r²SCAN ΔSCF on r²SCAN+rVV10 geometries gives a surface Hf atom (bonded to 6 O, and to Cl of the adsorbate; 1.1 Å below the adsorbate-free surface's top heavy atom) beside intact adsorbed BCl3 on hydroxylated monoclinic HfO2(001) surface (7.6 bridging OH/nm²) (coverage 0.95 per nm²) (remark: its lab check passed, but had no case like this; less sure for a transition metal in a compound) a Hf 4f7/2 CLS relative to the substrate component of 0.44 eV, an initial-state part of BE(Hf 4f7/2) − BE(substrate Hf 4f7/2) of 0.32 eV and a final-state contribution to the Hf 4f7/2 core-level shift relative to the substrate peak of 0.12 eV.